Calculated properties

At the r²SCAN level, Zn11AgCa (space group C2/m) shows a bare conduction-electron plasma energy Ep of 6.22 eV, a smallest eigenvalue of the unscreened plasma frequency tensor of 5.56 eV, an energy of the lowest plasmon mode of 11.53 eV, a Q_LSP (−ε′/ε″) at 633 nm of 0.67, a solar absorptance of an opaque sample of 23 % and a T_vis of a 10 nm film of 16 %.

At the r²SCAN level, CuPd3Zr2 (space group P4mm) shows a bare conduction-electron plasma energy Ep of 4.01 eV, a smallest eigenvalue of the unscreened plasma frequency tensor of 3.31 eV, an energy of the lowest plasmon mode of 11.13 eV, a solar absorptance of an opaque sample of 51 %, a T_vis of a 10 nm film of 30 % and a width of the photon-energy range with hyperbolic dispersion of 0.00 eV.

At the r²SCAN level, OsYB2 (space group Pnma) shows a bare conduction-electron plasma energy Ep of 1.95 eV, a smallest eigenvalue of the unscreened plasma frequency tensor of 1.69 eV, an energy of the lowest plasmon mode of 20.17 eV, a solar absorptance of an opaque sample of 52 %, a T_vis of a 10 nm film of 24 % and a width of the photon-energy range with hyperbolic dispersion of 0.00 eV.

According to r²SCAN, Ga2Rh3W (space group P4/mmm) has a bare conduction-electron plasma energy Ep of 4.93 eV, a smallest eigenvalue of the unscreened plasma frequency tensor of 4.79 eV, an energy of the lowest plasmon mode of 16.32 eV, a Q_LSP (−ε′/ε″) at 633 nm of 0.10, a solar absorptance of an opaque sample of 41 % and a T_vis of a 10 nm film of 21 %.

At the r²SCAN level, In6Pd3Ba2 (space group P-62m) shows a bare conduction-electron plasma energy Ep of 3.88 eV, a smallest eigenvalue of the unscreened plasma frequency tensor of 3.53 eV, an energy of the lowest plasmon mode of 10.69 eV, a Q_LSP (−ε′/ε″) at 633 nm of 0.61, a solar absorptance of an opaque sample of 34 % and a T_vis of a 10 nm film of 31 %.

According to r²SCAN, In2AuHf (space group P4/mmm) has a bare conduction-electron plasma energy Ep of 5.00 eV, a smallest eigenvalue of the unscreened plasma frequency tensor of 4.87 eV, an energy of the lowest plasmon mode of 12.73 eV, a solar absorptance of an opaque sample of 43 %, a T_vis of a 10 nm film of 18 % and a width of the photon-energy range with hyperbolic dispersion of 0.00 eV.

According to r²SCAN, In2Y2La (space group Cmcm) has a bare conduction-electron plasma energy Ep of 2.43 eV, a smallest eigenvalue of the unscreened plasma frequency tensor of 1.27 eV, an energy of the lowest plasmon mode of 11.82 eV, a Q_LSP (−ε′/ε″) at 633 nm of 0.22, a solar absorptance of an opaque sample of 40 % and a T_vis of a 10 nm film of 22 %.

According to r²SCAN, PtMg5 (space group Cmcm) has a bare conduction-electron plasma energy Ep of 5.67 eV, a smallest eigenvalue of the unscreened plasma frequency tensor of 5.28 eV, an energy of the lowest plasmon mode of 10.51 eV, a Q_LSP (−ε′/ε″) at 633 nm of 1.9, a solar absorptance of an opaque sample of 17 % and a T_vis of a 10 nm film of 29 %.

At the r²SCAN level, CaGeAs (space group P4/nmm) shows a bare conduction-electron plasma energy Ep of 4.25 eV, a smallest eigenvalue of the unscreened plasma frequency tensor of 2.53 eV, an energy of the lowest plasmon mode of 1.32 eV, a transparency window width above the plasmon energy of 0.00 eV, a solar absorptance of an opaque sample of 55 % and a T_vis of a 10 nm film of 35 %.

At the r²SCAN level, Al2CuPt (space group Fm-3m) shows a bare conduction-electron plasma energy Ep of 7.48 eV, an energy of the lowest plasmon mode of 19.44 eV, a solar absorptance of an opaque sample of 34 %, a T_vis of a 10 nm film of 25 % and a ⟨ε2^inter⟩ (800–2500 nm) of 11.

According to r²SCAN, Al2Ag3Zr2 (space group Cmmm) has a bare conduction-electron plasma energy Ep of 3.64 eV, a smallest eigenvalue of the unscreened plasma frequency tensor of 2.52 eV, an energy of the lowest plasmon mode of 12.45 eV, a Q_LSP (−ε′/ε″) at 633 nm of 0.16, a solar absorptance of an opaque sample of 40 % and a T_vis of a 10 nm film of 22 %.

At the r²SCAN level, La2Mg3Cu2 (space group C2/m) shows a bare conduction-electron plasma energy Ep of 3.07 eV, a smallest eigenvalue of the unscreened plasma frequency tensor of 2.82 eV, an energy of the lowest plasmon mode of 11.45 eV, a Q_LSP (−ε′/ε″) at 633 nm of 0.44, a solar absorptance of an opaque sample of 35 % and a T_vis of a 10 nm film of 25 %.

At the r²SCAN level, Pd4NbMg (space group C2/m) shows a bare conduction-electron plasma energy Ep of 4.86 eV, a smallest eigenvalue of the unscreened plasma frequency tensor of 3.68 eV, an energy of the lowest plasmon mode of 9.98 eV, a solar absorptance of an opaque sample of 38 %, a T_vis of a 10 nm film of 19 % and a width of the photon-energy range with hyperbolic dispersion of 0.00 eV.

At the r²SCAN+rVV10 level, La2SrGeN (space group P4/mmm) shows a bare conduction-electron plasma energy Ep of 3.39 eV, a smallest eigenvalue of the unscreened plasma frequency tensor of 3.06 eV, an energy of the lowest plasmon mode of 11.55 eV, a solar absorptance of an opaque sample of 57 %, a T_vis of a 10 nm film of 35 % and a width of the photon-energy range with hyperbolic dispersion of 0.00 eV.

According to r²SCAN, Ga2Pd2MgBa (space group P-3m1) has a bare conduction-electron plasma energy Ep of 4.84 eV, a smallest eigenvalue of the unscreened plasma frequency tensor of 1.96 eV, an energy of the lowest plasmon mode of 11.06 eV, a Q_LSP (−ε′/ε″) at 633 nm of 0.22, a solar absorptance of an opaque sample of 38 % and a T_vis of a 10 nm film of 32 %.

At the r²SCAN level, YScZn2Sn2 (space group P63/mmc) shows a bare conduction-electron plasma energy Ep of 2.31 eV, a smallest eigenvalue of the unscreened plasma frequency tensor of 1.76 eV, an energy of the lowest plasmon mode of 13.73 eV, a solar absorptance of an opaque sample of 47 %, a T_vis of a 10 nm film of 22 % and a width of the photon-energy range with hyperbolic dispersion of 0.00 eV.

At the r²SCAN level, Ni4Rh4Ga (space group I4/mmm) shows a bare conduction-electron plasma energy Ep of 4.54 eV, a smallest eigenvalue of the unscreened plasma frequency tensor of 4.34 eV, a Q_LSP (−ε′/ε″) at 633 nm of 0.79, a solar absorptance of an opaque sample of 26 %, a T_vis of a 10 nm film of 19 % and a width of the photon-energy range with hyperbolic dispersion of 0.00 eV.

According to r²SCAN, AuPtRhHf (space group I-4m2) has a bare conduction-electron plasma energy Ep of 4.76 eV, a smallest eigenvalue of the unscreened plasma frequency tensor of 4.30 eV, an energy of the lowest plasmon mode of 20.91 eV, a solar absorptance of an opaque sample of 45 %, a T_vis of a 10 nm film of 23 % and a width of the photon-energy range with hyperbolic dispersion of 0.00 eV.

According to r²SCAN+rVV10, Zr3LiSe6 (space group P-3m1) has a bare conduction-electron plasma energy Ep of 2.51 eV, a smallest eigenvalue of the unscreened plasma frequency tensor of 0.42 eV, an energy of the lowest plasmon mode of 0.89 eV, an onset of interband transitions of 0.33 eV, a transparency window width above the plasmon energy of 0.53 eV and a solar absorptance of an opaque sample of 66 %.

At the r²SCAN level, InPd8Te2 (space group C2/m) shows a bare conduction-electron plasma energy Ep of 3.94 eV, a smallest eigenvalue of the unscreened plasma frequency tensor of 2.70 eV, a Q_LSP (−ε′/ε″) at 633 nm of 0.35, a solar absorptance of an opaque sample of 38 %, a T_vis of a 10 nm film of 24 % and a width of the photon-energy range with hyperbolic dispersion of 0.00 eV.

At the r²SCAN level, ZnPtHf (space group P-62m) shows a bare conduction-electron plasma energy Ep of 4.02 eV, a smallest eigenvalue of the unscreened plasma frequency tensor of 3.17 eV, an energy of the lowest plasmon mode of 13.75 eV, a solar absorptance of an opaque sample of 43 %, a T_vis of a 10 nm film of 20 % and a width of the photon-energy range with hyperbolic dispersion of 0.00 eV.

According to r²SCAN, La2RuZn (space group Amm2) has a bare conduction-electron plasma energy Ep of 3.31 eV, a smallest eigenvalue of the unscreened plasma frequency tensor of 2.56 eV, an energy of the lowest plasmon mode of 11.19 eV, a Q_LSP (−ε′/ε″) at 633 nm of 0.11, a solar absorptance of an opaque sample of 40 % and a T_vis of a 10 nm film of 22 %.

At the r²SCAN level, Pd6BiSb (space group P4/mmm) shows a bare conduction-electron plasma energy Ep of 4.38 eV, a smallest eigenvalue of the unscreened plasma frequency tensor of 4.09 eV, an energy of the lowest plasmon mode of 13.92 eV, a Q_LSP (−ε′/ε″) at 633 nm of 0.23, a solar absorptance of an opaque sample of 39 % and a T_vis of a 10 nm film of 16 %.

At the r²SCAN level, ZnAg2Y6 (space group Immm) shows a bare conduction-electron plasma energy Ep of 1.82 eV, a smallest eigenvalue of the unscreened plasma frequency tensor of 1.62 eV, an energy of the lowest plasmon mode of 11.80 eV, a Q_LSP (−ε′/ε″) at 633 nm of 0.27, a solar absorptance of an opaque sample of 41 % and a T_vis of a 10 nm film of 29 %.